Computed values

Crystal  Symmetry  System  Theory  Remark  Result
pristine am-InGaZnO4 surface  -  C atom (in C4H10Ga; bonded to 3 H and C; one of 2 alike) of reacted GaEt3 (split into C4H10Ga (on O) and C2H5 (on Ga)), surface coverage 0.86 nm⁻²  r²SCAN+rVV10  one small patch, and a learned potential made the glass; other products may be lower  shortest C–H bond 1.09 Å; longest C-H bond distance 1.10 Å; carbon–carbon bond length 1.53 Å; vertical position with respect to the top non-H surface atom prior to adsorption 1.1 Å
reaction Rh(acac)* → Rh(CH3C(O)CHC(CH2)O)* + H* on Si-terminated MnP-type RhSi(011) (axes b < a < c)  -  acac: acetylacetonate  RPBE//rev-vdW-DF2  this method puts whole depositions too far uphill  ΔE_rxn (species adsorbed separately) 0.42 eV
amorphous oxide of In and Ga in the atomic ratio 3:1  -  O atom (bonded to 4 In; 3.51 Å from the defect) at an O vacancy holding one H (charge -1; as H on metal; the missing O was bonded to 2 In and 1 Ga; nearest metals In at 2.0 Å, In at 2.0 Å, In at 3.4 Å, In at 3.4 Å and In at 3.5 Å)  HSE06 on r²SCAN geometries  such values missed their lab check; a learned potential made the glass; metals trap two of the electrons, and in HSE06 such forms are almost never as stable as charge +1  ¹⁷O quadrupole coupling constant (C_Q) 1.30 MHz
monoclinic ZrO2  P2_1/c  Nb–H defect pair (Nb_Zr–H_i), charge -1, C1 symmetry, local vibrational mode: the highest of 3, mainly a stretch of Nb-H  PBEsol at r²SCAN's lattice  -  harmonic vibrational frequency 1622 cm^-1
alpha-quartz SiO2  P3_221  Si-site Au, charge 0, spin 1/2, about C1 symmetry, nucleus: O with 2 Si at 1.61 to 1.63 Å, 2.46 Å from the atom with the most spin  PBEsol on HSE06 geometries  -  isotropic hyperfine parameter a for ¹⁷O -0.28 MHz; uniaxial hyperfine constant b of the oxygen-17 nucleus (A∥ = a + 2b) -7.42 MHz; ¹⁷O nuclear quadrupole coupling e²Qq/h -4.47 MHz; Voronoi atomic spin population ρ 0.044 electrons
HfSiO4  I41/amd  Ti on Hf's site next to interstitial H, charge +1, C1 symmetry, local vibrational mode: the highest of 4, mainly a stretch of O-H  PBEsol at r²SCAN's lattice  -  harmonic vibrational frequency 3097 cm^-1
the gas-phase dissociation OsI2⁺ → OsI⁺ + I  -  -  ωB97M-V//ωB97X-D3(BJ)  not checked against measurements; includes a large, rough spin-orbit shift  dissociation energy D_0 2.25 eV
FSG (SiOF) with 7 at.% F (modeled as Si36F8O68)  -  reaction Si-O + HF → Si-F + H-O of one molecule with one Si-O bond, for one 1.63 Å Si–O bond chosen for its low-energy transition state, attacked Si coordinated by 4 O, leaving O by 2 Si, Si–O–Si angle 132°  r²SCAN+rVV10  this method missed its lab check on reaction energies; the glass is a bond-switching model  energy of reaction from the separated gas molecule and glass, negative when energetically favored 0.06 eV
bilayer of α-In2Se3-type In2S3 (fourfold side down) in AbBcA BcCaB stacking  -  stacking notation starts at the bottom, capitals mark anions  DFT (LDA)  not checked against measurements; rough, as the gap is nearly or fully closed; a layer's own planes slip at some shifts, so it may keep its form only by symmetry  valence band edge referenced to the upper vacuum level -7.172 eV; CB edge position vs. top vacuum level -7.207 eV
gas-phase ion-pair formation e⁻ + SnMe3(NMe2) → SnMe3⁺ + NMe2⁻ + e⁻  -  -  ωB97M-V//ωB97X-D3(BJ)  not checked against measurements  Eth (thermochemical, 0 K) 8.54 eV
gas-phase protolysis Cu(acac)2 + N2H4 → Cu(NH2NH)(acac) + Hacac  -  Hacac: acetylacetone (enol), acac: acetylacetonate  PW6B95-D3(BJ)//ωB97X-D3(BJ)  the same calculation in ωB97M-V missed its lab check on transition metals' reaction enthalpies  298 K reaction enthalpy 71.3 kJ/mol
NH2 adsorbed on (0001)-oriented Ru precovered with ethylbenzene at 1.3 × 10¹⁴ molecules/cm²  -  1.59 nm² cell, PhEt: ethylbenzene  r²SCAN+rVV10//rev-vdW-DF2  the same calculation in rev-vdW-DF2 missed its lab check on clean surfaces; the clean surface's cell may differ in width  E_ads − E_ads(clean surface), positive if weaker 0.19 eV
gaseous MoF4  -  name: molybdenum tetrafluoride  r²SCAN-D4//ωB97X-D3(BJ)  not checked against measurements  vertical ionisation energy (VIE) 9.62 eV; AIE 9.19 eV; EA (vertical) 0.16 eV; EA (adiabatic) 2.22 eV; vertical detachment energy (VDE) of the anion 3.37 eV
Rh(111) (clean surface)  -  S atom (bonded to H and C, and to 2 Rh of the surface) of intact adsorbed EtSH, surface coverage 1.01 nm⁻²  RPBE ΔSCF on r²SCAN+rVV10 geometries  not checked against measurements; at best metastable, as a reacted form is lower  core-level S 2p3/2 binding-energy shift (relative to S bonded to H and C in gaseous EtSH, after adding the adsorbate-free surface's work function) -0.16 eV
diamond cubic Si  Fd-3m  Fe interstitial, charge 0, spin 1, about Td symmetry, nucleus: Si with 4 Si at 2.36 Å, 5.94 Å from the atom with the most spin, mean of 12 alike  DD-PBE0 on HSE06 geometries  -  Voronoi atomic spin population ρ 0.001 electrons
Mg-doped Al Σ5 (310)[001] symmetric tilt grain boundary (fcc)  -  solute at the Al site with the most free volume, 1 atom per 1.01 nm²  DFT-r2SCAN  this method missed its lab check  segregation energy from substitutional solution in bulk aluminum (negative when the solute is bound) -0.59 eV